When TiMnFe4 (space group F-43m) is calculated with TM (remark: doubtful), the density of electronic states g(E) within roughly 0.4 eV on either side of the Fermi level is 0.760 states/eV per atom, the spin polarisation near the Fermi level is 18.74 % and the largest local magnetic moment (spin contribution) is 3.295 μ_B.
When intermetallic BaRh4Sn6 (space group I-42m) is calculated with HSE12s, the density of electronic states g(E) within roughly 0.4 eV on either side of the Fermi level is 0.240 states/eV per atom.
When P substituting for N in Nb8CN4 (space group P4/mmm) (25% P) is calculated with optB88-vdW, the density of electronic states g(E) within roughly 0.4 eV on either side of the Fermi level is 0.693 states/eV per atom.
When Au6AgSn5 (space group Pm) is calculated with DFT (LDA), the density of electronic states g(E) within roughly 0.4 eV on either side of the Fermi level is 0.377 states/eV per atom.
When yttrium scandium gallium oxide (YSc2GaO) (space group Cmcm) is calculated with DFT-HSE06, the density of electronic states g(E) within roughly 0.4 eV on either side of the Fermi level is 0.551 states/eV per atom and the mixing energy relative to Y3GaO and Sc3GaO in the Cmcm structure is 59.01 meV atom⁻¹.
We ran DFT-HSE06 on V_Se^× (next to 1 Sn and 2 Ta) in a sheet of tantalum tin selenide (TaSn2Se6) (27-atom supercell) and found that its density of electronic states g(E) within roughly 0.4 eV on either side of the Fermi level is 0.186 states/eV per atom.
We ran vdW-DF-cx on Sc4C2SbAs (space group Amm2) and found that its density of electronic states g(E) within roughly 0.4 eV on either side of the Fermi level is 0.294 states/eV per atom.
We ran r2SCAN+rVV10 on intermetallic MgPtSn (space group P-62m) and found that its density of electronic states g(E) within roughly 0.4 eV on either side of the Fermi level is 0.337 states/eV per atom.